DFT results

Task: estimate the r²SCAN result for CuCNH2S2 in P212121.
Answer: hole mass (along c) 2.2 m_e, hole mass (along a) 2.5 m_e and hole mass (along b) 3.6 m_e

Q: What does r2SCAN shifted to the HSE06 gap give for ZnMoN2 in P63mc?
A: The refractive index at 589 nm (across c) is 4.26 and the refractive index at 589 nm (along c) is 3.58.

Q: What does r2SCAN shifted to the HSE06 gap give for TlCrGeS3 in P21/m?
A: The refractive index at long wavelengths is 3.10, the electronic permittivity is 9.61, the refractive index at 589 nm is 3.68, the birefringence at long wavelengths is 0.356, the birefringence at 589 nm is 0.469 and the onset of direct absorption at 1 per μm is 1.14 eV.

Q: What does r²SCAN give for PaU2PuAs4 in P2/m?
A: The volume is 25 Å³/atom.